| compound | symmetry | functional | result | experimental value |
|---|---|---|---|---|
| RuZr2 | P4/mmm | r²SCAN, for its lowest face | surface energy 1.69 J m⁻²; Φ 3.75 eV | - |
| Bi4Sc5Te | I4/m | r²SCAN+rVV10, for its lowest face | surface energy 0.62 J m⁻²; Φ 3.87 eV | - |
| NiSi2 | Fm-3m | r²SCAN, for its lowest face | surface energy 1.14 J m⁻²; Φ 4.66 eV | work function = 5.03 eV |
| In2Y5O2 | Imma | r²SCAN, for its lowest face | surface energy 0.92 J m⁻²; Φ 2.87 eV | - |
| PdNiSi | P-62m | r²SCAN, for its lowest face | surface energy 1.72 J m⁻²; Φ 4.96 eV | - |
| Ga5CuTe8 | P-42m | r²SCAN+rVV10, for its lowest face | surface energy 0.37 J m⁻²; ionisation energy (IE) for this crystal face 4.90 eV | - |
| TiGeSb | P4/nmm | r²SCAN+rVV10, for its lowest face | surface energy 1.12 J m⁻²; Φ 4.77 eV | - |
| Mn2TaB4 | Immm | r²SCAN, for its lowest face | surface energy 2.19 J m⁻²; Φ 3.40 eV | - |
| InSc2S | P6_3/mmc | r²SCAN+rVV10, for its lowest face | surface energy 1.08 J m⁻²; Φ 3.43 eV | - |
| LaMn2GeN | Cmcm | r²SCAN+rVV10, for its lowest face | surface energy 1.35 J m⁻²; ionisation energy (IE) for this crystal face 3.74 eV | - |
| rhombohedral Al4C3 | - | r²SCAN, for its lowest face | surface energy 1.22 J m⁻²; ionisation energy (IE) for this crystal face 4.13 eV | - |
| PbS2 | I4/mcm | r²SCAN+rVV10, for its lowest face | surface energy 0.42 J m⁻²; ionisation energy (IE) for this crystal face 4.30 eV | - |